DFT results

According to HSE06 on r2SCAN geometries, a Zn atom (bonded to 4 O; 2.59 Å from the defect) at interstitial H (charge -1; as a hydroxyl; nearest metals Zn at 2.5 Å, Zn at 2.6 Å, Zn at 2.6 Å, Zn at 2.7 Å and In at 2.7 Å) in a-In-Zn-O (cation ratio In:Zn = 1:5) (remark: such values missed their lab check; a learned potential made the glass; it may ionize in a larger cell; metals trap two of the electrons, and in HSE06 such forms are almost never as stable as charge +1; includes a lasting rearrangement of the glass) has a ⁶⁷Zn C_Q of 20.5 MHz.

According to r²SCAN, a Zn atom (with a share of the trapped electrons; neighbours O at 1.99, 1.99 and 2.02 Å; nearest metal Zn at 2.43 Å; 1.76 Å from the defect) at an O vacancy holding one H (charge -1; as H on metal; the missing O was bonded to 4 Zn; nearest metals Zn at 1.8 Å, Zn at 1.8 Å, Zn at 2.0 Å, Zn at 2.2 Å and Ga at 3.1 Å) in amorphous Ga-Zn oxide (Ga:Zn = 1:2) (remark: such values missed their lab check; a learned potential made the glass; it may ionize in a larger cell; metals trap two of the electrons, and in HSE06 such forms are almost never as stable as charge +1) has a ⁶⁷Zn C_Q of 12.8 MHz and a quadrupolar asymmetry of 0.18.

According to HSE06 on r2SCAN geometries, a Zn atom (bonded to 4 O; 3.75 Å from the defect) at an O vacancy (charge 0; the missing O was bonded to 2 Ga and 1 Zn; nearest metals Ga at 1.3 Å, Ga at 1.5 Å, Zn at 2.6 Å, Zn at 3.1 Å and Zn at 3.1 Å) in a-Ga-Zn-O (cation ratio Ga:Zn = 1:5) (remark: such values missed their lab check; a learned potential made the glass) has a ⁶⁷Zn C_Q of -36.1 MHz.